compound	symmetry	system	functional	result
BeZnS2	P-4m2	-1.2% uniaxial strain along [001]	LDA (VWN)	harmonic average of the effective mass of holes over crystal directions 0.424 mₑ
lithium calcium germanate (Li2CaGeO4)	I-42m	+4.5% biaxial strain in the (001) plane	GW (G₀W₀@PBE)	calculated minimum direct band gap 6.401 eV
Ti2AlC MAX phase	P63/mmc	-	DFT (r2SCAN)	atomic volume 13.9 Å3/atom
LuYO3	P3m1	-	HSE06@PBE	calculated minimum direct band gap 6.119 eV